Simulation summary

AlZn2Hf(111) surface in P4/mmm, No. 123 (sites: 2) was studied in RPA, on RPBE's structures, where its CO adsorption energy E_ads calculated within the random-phase approximation (RPA) equals -1.23 eV.
CsCl-type nickel beryllide(110) surface (sites: 2) was studied in RPA, on RPBE's structures, where its CO adsorption energy E_ads calculated within the random-phase approximation (RPA) equals -1.40 eV.
Within RPA, on RPBE's structures, cubic cobalt monogermanide(100) surface (sites: 2) is found to have a CO adsorption energy E_ads calculated within the random-phase approximation (RPA) of -1.54 eV.
Ir2KSi2(001) surface in I4/mmm, No. 139 (sites: 1) was studied in the study of adsorption in the RPA (on RPBE's orbitals and r²SCAN's structures), where its CO adsorption energy E_ads calculated within the random-phase approximation (RPA) equals -0.10 eV.
TiNi3-type Pd3Th(0001) surface (sites: 2) was studied in RPA, on RPBE's structures, where its CO adsorption energy E_ads calculated within the random-phase approximation (RPA) equals -0.45 eV.
Within RPA, on RPBE's structures, RuPdTe4(010) surface in P21/c, No. 14 (sites: 2) is found to have a CO adsorption energy E_ads calculated within the random-phase approximation (RPA) of -1.54 eV.
Within RPA, on RPBE's structures, Cu3Pt2(0001) surface in R-3m, No. 166 is found to have a CO adsorption energy E_ads calculated within the random-phase approximation (RPA) of -0.74 eV.
Ta2Zr2C3(001) surface in C2/m, No. 12 was studied in RPA, on RPBE's structures, where its CO adsorption energy E_ads calculated within the random-phase approximation (RPA) equals -2.47 eV.
Within RPA, on RPBE's structures, Ir4TiHfSc2(001) surface in Pmm2, No. 25 is found to have a CO adsorption energy E_ads calculated within the random-phase approximation (RPA) of -1.75 eV.
Within RPA, on RPBE's structures, the (001) surface of TiW2Au in P42/mmc is found to have a CO adsorption energy E_ads calculated within the random-phase approximation (RPA) of -2.41 eV.
The (001) surface of Sc2Hf5NbN8 in I4/mmm (sites: 2) was studied in RPA, on RPBE's structures, where its CO adsorption energy E_ads calculated within the random-phase approximation (RPA) equals -1.20 eV.
Within the study of adsorption in the RPA (on RPBE's orbitals and r²SCAN's structures), In2Nb3C2(0001) surface in P-3m1, No. 164 (sites: 2) is found to have a CO adsorption energy E_ads calculated within the random-phase approximation (RPA) of 0.23 eV and an energy of on-top CO relative to the most favourable alternative site in the random-phase approximation of -0.04 eV.
The (0001) surface of TiInB in P-6m2 (sites: 1) was studied in the study of adsorption in the RPA (on RPBE's orbitals and r²SCAN's structures), where its CO adsorption energy E_ads calculated within the random-phase approximation (RPA) equals -0.05 eV.
Within RPA, on RPBE's structures, Ga2Rh3Ti(001) surface in P4/nmm, No. 129 (sites: 2) is found to have a CO adsorption energy E_ads calculated within the random-phase approximation (RPA) of 0.03 eV.
The (10-14) surface of HfTiN2 in R-3m (sites: 2) was studied in RPA, on RPBE's structures, where its CO adsorption energy E_ads calculated within the random-phase approximation (RPA) equals -0.53 eV.
W2Nb3Si3C(010) surface in C2/m, No. 12 was studied in RPA, on RPBE's structures, where its CO adsorption energy E_ads calculated within the random-phase approximation (RPA) equals -1.42 eV.
In2Cu2Pd3Ni(11-1) surface in C2/m, No. 12 (sites: 2) was studied in RPA, on RPBE's structures, where its CO adsorption energy E_ads calculated within the random-phase approximation (RPA) equals -1.32 eV.
Within the study of adsorption in the RPA (on RPBE's orbitals and r²SCAN+rVV10's structures), FeWGe(110) surface in F-43m, No. 216 (sites: 1) is found to have a CO adsorption energy E_ads calculated within the random-phase approximation (RPA) of -2.11 eV.
Within RPA, on RPBE's structures, Ni2GeSi3(0001) surface in R3m, No. 160 (sites: 2) is found to have a CO adsorption energy E_ads calculated within the random-phase approximation (RPA) of 0.11 eV.